First-principles data

HISS run on ordered Mg2Sc3Hf0.5Zr0.5 (I4/mmm, tetragonal), ε_biax = +2% in the (001) plane finished: calculated band gap Eg = 0.0 eV
MS0 run on Pb2Nb3Ti3 (R32, rhombohedral), in the Ti3Nb3Pt2 lattice finished: calculated band gap Eg = 0.0 eV
SOGGA11-X run on zinc metagermanate ilmenite finished: calculated band gap Eg = 6.6 eV
HSE06 run on Sr2UCdO6 (Fm-3m) finished: calculated band gap Eg = 3.7 eV